{"formula": "BaBiO3 (barium bismuthate)", "sg": "C2/m", "xc": "r2SCAN meta-GGA", "σ_abs/V for a small spherical nanoparticle in water at λ = 400–700 nm [μm²/μm³]": 13, "σ_abs/V for a small spherical nanoparticle in water at λ = 700–1350 nm [μm²/μm³]": 12}
{"formula": "gold tin antimonide AuSn2Sb2", "sg": "Pbam", "xc": "r2SCAN+rVV10", "σ_abs/V for a small spherical nanoparticle in water at λ = 400–700 nm [μm²/μm³]": 8.3, "σ_abs/V for a small spherical nanoparticle in water at λ = 700–1350 nm [μm²/μm³]": 2.5}
{"formula": "Sr3RhCu intermetallic", "sg": "P2_1/m", "xc": "r2SCAN meta-GGA", "σ_abs/V for a small spherical nanoparticle in water at λ = 400–700 nm [μm²/μm³]": 26, "σ_abs/V for a small spherical nanoparticle in water at λ = 700–1350 nm [μm²/μm³]": 8.2}
{"formula": "Ti3Ir2Sn3 intermetallic", "sg": "P-62m", "xc": "r2SCAN meta-GGA", "σ_abs/V for a small spherical nanoparticle in water at λ = 400–700 nm [μm²/μm³]": 11, "σ_abs/V for a small spherical nanoparticle in water at λ = 700–1350 nm [μm²/μm³]": 3.7}